Calculated properties

Crystal, Space group, Theory, Volume [Å³ per atom]
ZnGe2P2, No. 22, r2SCAN+rVV10, 20